Calculated properties

CoMn in Pm-3m, uniaxial ε_[001] = +4.5%, ε_⊥ = 0
functional: PBEsol+DMFT
maximum long-time d-shell magnetic moment in the paramagnetic phase: 3.247 Bohr magnetons
largest instantaneous d-shell magnetic moment: 3.475 Bohr magnetons

Ta3Hf2Cr3C8 in P2/m
functional: PBEsol+DMFT
maximum long-time d-shell magnetic moment in the paramagnetic phase: 1.354 Bohr magnetons
largest instantaneous d-shell magnetic moment: 2.255 Bohr magnetons